First-principles data

formula  system  theory  remark  result
a-InGaZnO₄  O atom (bonded to 1 In and 2 Ga; 3.91 Å from the defect) at an O vacancy holding two H (charge 0; as two H on metals; the missing O was bonded to 2 Ga and 1 Zn; nearest metals Ga at 1.7 Å, Ga at 1.9 Å, Zn at 2.0 Å, Zn at 3.8 Å and In at 3.9 Å)  DFT (r2SCAN)  such values missed their lab check; a learned potential made the glass  electric quadrupole coupling constant C_Q of the O-17 nucleus 5.00 MHz; quadrupolar asymmetry parameter η_Q 0.52
amorphous In-Ga-Zn-O (In:Ga:Zn = 1:3:2)  O atom (bonded to 2 Ga and 1 Zn at 1.81 to 2.02 Å), defect-free quenched configuration #7  r2SCAN with semicore states  such values missed their lab check; a learned potential made the glass  electric quadrupole coupling constant C_Q of the O-17 nucleus 3.67 MHz